{"formula": "amorphous gallium zinc oxide with an atomic Ga:Zn ratio of 1:5", "case": "Zn atom (bonded to 4 O; to 5 O without the defect; 3.85 Å from the defect) at interstitial H (charge +1; as a hydroxyl; nearest metals Zn at 2.4 Å, Zn at 2.5 Å, Zn at 2.5 Å, Zn at 2.6 Å and Zn at 2.8 Å)", "xc": "LAK on r²SCAN geometries", "remark": "such values missed their lab check; a learned potential made the glass; includes a lasting rearrangement of the glass", "⁶⁷Zn quadrupolar coupling constant C_Q [MHz]": -15.2}
{"formula": "amorphous indium zinc oxide with an atomic In:Zn ratio of 1:5", "case": "Zn atom (bonded to 4 O; 2.55 Å from the defect) at interstitial H (charge +1; as a hydroxyl; nearest metals Zn at 2.4 Å, Zn at 2.5 Å, Zn at 2.5 Å, Zn at 2.6 Å and In at 2.7 Å)", "xc": "LAK on r²SCAN geometries", "remark": "such values missed their lab check; a learned potential made the glass", "⁶⁷Zn quadrupolar coupling constant C_Q [MHz]": -15.6}
{"formula": "amorphous indium zinc oxide with an atomic In:Zn ratio of 2:1", "case": "Zn atom (bonded to 5 O; 3.39 Å from the defect) at an O vacancy holding one H (charge +1; as H on metal; the missing O was bonded to 3 In; nearest metals In at 2.0 Å, In at 2.3 Å, In at 2.4 Å, In at 3.1 Å and In at 3.2 Å)", "xc": "HSE06 on r²SCAN geometries", "remark": "such values missed their lab check; a learned potential made the glass; the structure isn't a minimum in HSE06", "⁶⁷Zn quadrupolar coupling constant C_Q [MHz]": 21.4}
{"formula": "amorphous In-Zn oxide (In:Zn = 1:2)", "case": "Zn atom (bonded to 4 O; 3.11 Å from the defect) at interstitial H (charge -1; as a hydroxyl; nearest metals Zn at 2.2 Å, Zn at 2.4 Å, Zn at 2.5 Å, Zn at 2.5 Å and Zn at 2.6 Å)", "xc": "DFT (r2SCAN)", "remark": "such values missed their lab check; a learned potential made the glass; it may ionize in a larger cell; metals trap two of the electrons, and in HSE06 such forms are almost never as stable as charge +1; includes a lasting rearrangement of the glass", "⁶⁷Zn quadrupolar coupling constant C_Q [MHz]": 40.9, "quadrupolar asymmetry parameter ηQ": 0.32}